Simulation summary

Formula, Symmetry, Theory, Remark, G_Hill [GPa], Hill Young's modulus E_H [GPa], Frequency of the highest optical mode at Γ in the computed cell [1/cm], Voigt-Reuss-Hill Poisson ratio ν_VRH, Polycrystalline P-wave velocity [km s⁻¹], Polycrystalline shear wave velocity [km s⁻¹]
Pr2Ni2ON3, "Fmmm, orthorhombic", SevenNet-l3i5 (machine-learned potential), doubtful: it relaxed to a cell whose proportions differ from the given one's by over 8%, 66.04, 168.3, 577.9, 0.274, 5.444, 3.036